With r2SCAN, we obtain for Ge4 Pd4 Sc2 Zr1 in Immm an absorption of a small sphere in water (400 to 700 nm) of 14 μm²/μm³ and an absorption of a small sphere in water (700 to 1350 nm) of 4.9 μm²/μm³. With r2SCAN, we obtain for As1 Cu8 Ge2 in Immm an absorption of a small sphere in water (400 to 700 nm) of 16 μm²/μm³ and an absorption of a small sphere in water (700 to 1350 nm) of 6.3 μm²/μm³. Calculations on Nb1 Rh2 Sn1 in I4/mmm with r2SCAN yield an absorption of a small sphere in water (400 to 700 nm) of 8.4 μm²/μm³ and an absorption of a small sphere in water (700 to 1350 nm) of 4.8 μm²/μm³. Calculations on Sc4MgPt5 in P4/mmm with r2SCAN yield an absorption of a small sphere in water (400 to 700 nm) of 33 μm²/μm³ and an absorption of a small sphere in water (700 to 1350 nm) of 5.0 μm²/μm³. Calculations on Ni1 Pt2 Sc4 Zn1 in R-3m with r2SCAN yield an absorption of a small sphere in water (400 to 700 nm) of 24 μm²/μm³ and an absorption of a small sphere in water (700 to 1350 nm) of 8.4 μm²/μm³. Calculations on CeScSi in I4/mmm with r2SCAN yield an absorption of a small sphere in water (400 to 700 nm) of 16 μm²/μm³ and an absorption of a small sphere in water (700 to 1350 nm) of 4.9 μm²/μm³. With r2SCAN, we obtain for Hf1 In2 Zr1 in Cmmm an absorption of a small sphere in water (400 to 700 nm) of 14 μm²/μm³ and an absorption of a small sphere in water (700 to 1350 nm) of 6.8 μm²/μm³. Calculations on Ba2 Ge3 Pt4 Sn1 in P-4m2 with r2SCAN yield an absorption of a small sphere in water (400 to 700 nm) of 27 μm²/μm³ and an absorption of a small sphere in water (700 to 1350 nm) of 5.7 μm²/μm³. With r2SCAN, we obtain for As1 Ni1 Zr1 in P63/mmc an absorption of a small sphere in water (400 to 700 nm) of 14 μm²/μm³ and an absorption of a small sphere in water (700 to 1350 nm) of 6.0 μm²/μm³. Calculations on Ga2 La1 Mg2 in P4/mmm with r2SCAN yield an absorption of a small sphere in water (400 to 700 nm) of 21 μm²/μm³ and an absorption of a small sphere in water (700 to 1350 nm) of 4.9 μm²/μm³. With r2SCAN, we obtain for CoNi2Cu2 in P-3m1 an absorption of a small sphere in water (400 to 700 nm) of 16 μm²/μm³ and an absorption of a small sphere in water (700 to 1350 nm) of 3.5 μm²/μm³. Calculations on Cu5 Zr1 in P6/mmm with r2SCAN yield an absorption of a small sphere in water (400 to 700 nm) of 18 μm²/μm³ and an absorption of a small sphere in water (700 to 1350 nm) of 4.4 μm²/μm³. Calculations on Cu3 Y2 Zn5 in P-4m2 with r2SCAN yield an absorption of a small sphere in water (400 to 700 nm) of 29 μm²/μm³ and an absorption of a small sphere in water (700 to 1350 nm) of 2.5 μm²/μm³. With r2SCAN, we obtain for C4 Cu1 Zr6 in Cmcm an absorption of a small sphere in water (400 to 700 nm) of 15 μm²/μm³ and an absorption of a small sphere in water (700 to 1350 nm) of 7.3 μm²/μm³. With r2SCAN, we obtain for Al3 Pt12 Ta1 in P4/mmm an absorption of a small sphere in water (400 to 700 nm) of 8.7 μm²/μm³ and an absorption of a small sphere in water (700 to 1350 nm) of 2.6 μm²/μm³. With r2SCAN, we obtain for B2 CoAl in Pm-3m an absorption of a small sphere in water (400 to 700 nm) of 18 μm²/μm³ and an absorption of a small sphere in water (700 to 1350 nm) of 6.3 μm²/μm³. Calculations on Ag7 Mg2 in Cmcm with r2SCAN yield an absorption of a small sphere in water (400 to 700 nm) of 35 μm²/μm³ and an absorption of a small sphere in water (700 to 1350 nm) of 1.1 μm²/μm³. With r2SCAN, we obtain for Rh5 W1 in Cmmm an absorption of a small sphere in water (400 to 700 nm) of 6.8 μm²/μm³ and an absorption of a small sphere in water (700 to 1350 nm) of 2.2 μm²/μm³. With r2SCAN, we obtain for Ni2 Pd1 in Fd-3m an absorption of a small sphere in water (400 to 700 nm) of 14 μm²/μm³ and an absorption of a small sphere in water (700 to 1350 nm) of 4.1 μm²/μm³. With r2SCAN, we obtain for Al4 Ir5 Ti1 in P4/mmm an absorption of a small sphere in water (400 to 700 nm) of 14 μm²/μm³ and an absorption of a small sphere in water (700 to 1350 nm) of 6.2 μm²/μm³. Calculations on Pd2 Y1 Zn10 in Fmmm with r2SCAN yield an absorption of a small sphere in water (400 to 700 nm) of 19 μm²/μm³ and an absorption of a small sphere in water (700 to 1350 nm) of 2.9 μm²/μm³. With r2SCAN, we obtain for Ca2 Ir1 Mg3 in P63/mmc an absorption of a small sphere in water (400 to 700 nm) of 22 μm²/μm³ and an absorption of a small sphere in water (700 to 1350 nm) of 5.0 μm²/μm³. Calculations on C2 Hf4 S1 Se1 in P-6m2 with r2SCAN yield an absorption of a small sphere in water (400 to 700 nm) of 21 μm²/μm³ and an absorption of a small sphere in water (700 to 1350 nm) of 5.3 μm²/μm³. Calculations on CuPtPSe2 in Cmc21 with r2SCAN yield an absorption of a small sphere in water (400 to 700 nm) of 12 μm²/μm³ and an absorption of a small sphere in water (700 to 1350 nm) of 3.2 μm²/μm³. Calculations on Al2 Hf1 Zr5 in Pbam with r2SCAN yield an absorption of a small sphere in water (400 to 700 nm) of 13 μm²/μm³ and an absorption of a small sphere in water (700 to 1350 nm) of 4.2 μm²/μm³. Calculations on La1 N4 Y2 Zr1 in P2/m with r2SCAN yield an absorption of a small sphere in water (400 to 700 nm) of 7.4 μm²/μm³ and an absorption of a small sphere in water (700 to 1350 nm) of 27 μm²/μm³. Calculations on K2 O6 Ru1 U1 in Fm-3m with r2SCAN yield an absorption of a small sphere in water (400 to 700 nm) of 11 μm²/μm³ and an absorption of a small sphere in water (700 to 1350 nm) of 4.5 μm²/μm³. With r2SCAN, we obtain for Ba2 O6 Tc1 Zn1 in Fm-3m an absorption of a small sphere in water (400 to 700 nm) of 6.1 μm²/μm³ and an absorption of a small sphere in water (700 to 1350 nm) of 0.27 μm²/μm³. Calculations on In1 Ni1 Se3 Ta1 in P21/m with r2SCAN yield an absorption of a small sphere in water (400 to 700 nm) of 9.6 μm²/μm³ and an absorption of a small sphere in water (700 to 1350 nm) of 3.2 μm²/μm³. Calculations on Au1 Pt1 Rh1 Zr1 in Pmmm with r2SCAN yield an absorption of a small sphere in water (400 to 700 nm) of 6.5 μm²/μm³ and an absorption of a small sphere in water (700 to 1350 nm) of 1.5 μm²/μm³. With r2SCAN, we obtain for Nb2V3P2 in C2/m an absorption of a small sphere in water (400 to 700 nm) of 12 μm²/μm³ and an absorption of a small sphere in water (700 to 1350 nm) of 4.1 μm²/μm³. Calculations on C2 Ga1 Hf4 Te1 in P-6m2 with r2SCAN yield an absorption of a small sphere in water (400 to 700 nm) of 18 μm²/μm³ and an absorption of a small sphere in water (700 to 1350 nm) of 5.7 μm²/μm³.